{"compound": "amorphous SiO2 with 4.1 OH per nm²", "system": "band of the rock of CH3 bonded to C (mixed with the C-C stretch of CH2 bonded to C and Si; the lower in wavenumber of 2 such; one mode per cell) at the reacting site after the step O-H* + Si(nPr)Cl3 → O-Si(nPr)Cl2* + HCl, 1.5 nm² cell", "method": "r2SCAN+rVV10", "remark": "such values missed their lab check in r2SCAN+rVV10; one small patch, and a learned potential made the glass; the product may have lower forms", "wave number (harmonic) [1/cm]": 908}